Within RPBE//rev-vdW-DF2, the reaction Mo(C6H6)* → Mo(cyclo[CCHCHCHCHCH])* + H* on Si-terminated Mo3Si(110) precovered with 17.7 Si per nm² (1.35 nm² cell) (remark: this method puts whole depositions too far uphill; the surface itself rearranges; the layer rearranges into a lower form than its reference; the search may have missed a lower arrangement of the layer) is found to have a reaction energy with each species adsorbed separately of 0.09 eV.

Within r2SCAN+rVV10, the reaction Ti-O + HBr → Ti-Br + H-O of one molecule with one Ti-O bond in TiO2 glass (mean over 2 typical bonds) (remark: this method missed its lab check on reaction energies; a learned potential made the glass; the search is unsure in glasses with a metal; many such bonds gave no path; at some sites the attacked bond doesn't fully break) is found to have a product-state energy with the free molecule plus empty glass as the zero of energy (negative = more stable) of 1.69 eV.